Calculated properties

1. hexalithium uranate (Li6UO6) (R-3m), +2% biaxial strain in the (0001) plane: PBEsol+U+SOC hole effective mass m_h* harmonically averaged over directions 2.474 m_0, E(ε) − E(0) 5.087 meV per atom, mean in-plane stress σ_∥ (positive = tensile) 3.482 GPa
2. Ca8Zn6CdSn (Cmmm): r²SCAN mass density 3.856 g/cc, mean nearest-neighbour distance 3.183 Å, ⟨d⟩ from the Sn site to its 8 NNs 3.234 Å
3. LuNb2Al4 (I4/mmm), +2% biaxial strain in the (001) plane: PBEsol+DMFT calculated bandgap 0.00 eV
4. CoNi5 (P4/mmm): optB86b-vdW total magnetic moment per atom 0.77 Bohr magnetons per atom
5. CF4 (C2/c): vdW-DF2 (remark: without LO-TO splitting) ω_max(Γ) 1169 cm^-1
6. Cd3Zn3Se5Te (P3m1), -0.8% biaxial strain in the (0001) plane: PET-MAD-S 1.6 (machine-learned potential) E(ε) − E(0) 0.982 meV per atom, mean in-plane stress σ_∥ (positive = tensile) -0.745 GPa
7. C4H5N3O2 (P1), at 4.5 GPa: RS-DDH calculated bandgap 4.01 eV
8. CuSb (P21/m): rMS-RPBEl average DOS within approximately ±0.2 eV of the Fermi level 0.406 states/eV per atom, mean carrier speed at the Fermi energy 9.723 10⁵ m/s
9. CsTlIn2ICl3 (P1), P1 order with 45% unlike pairs: GGA-PBEsol bulk modulus B 11 GPa
10. silver bifluoride (AgHF2) (P63/mmc), +0.8% biaxial strain in the (0001) plane: r²SCAN (remark: doubtful) hole effective mass m_h* harmonically averaged over directions 5.521 m_0
11. Ru2NiSn3 (Cmmm): HSE V/N 18.5 A^3/atom
12. ZnPb2SnS4 (C2/m): r²SCAN (remark: doubtful: it relaxed to a cell whose proportions differ from the given one's by over 8%) average electron effective mass 0.26 m_0